formula & system & method & remark & energy barrier to attain the tetragonal phase [meV per formula unit] \\
\hline
polar orthorhombic (Pca21) Hf0.5Zr0.5O2 with Sr on 6.25% of the cation sites and compensating vacancies on 3.12% of the O sites & (001) film at -2% biaxial strain, one quasi-random Hf15Zr15Sr2O62 cell, uniform polarization reversal through the tetragonal structure & r²SCAN+rVV10 & not checked against measurements; the tetragonal structure is distorted; the reversed state isn't stable & 36.7 \\
polar Pca2₁ phase of ZrO2 with 12.5 cat.% Y and compensating vacancies on 3.12% of O sites & (001) film at +2% biaxial strain, one quasi-random Zr28Y4O62 cell, uniform polarization reversal through the tetragonal structure & HSE06 on r²SCAN+rVV10 geometries & not checked against measurements; a more distorted form of the stress-free polar phase is lower; the tetragonal structure is distorted; the reversed state isn't stable & 3.0 \\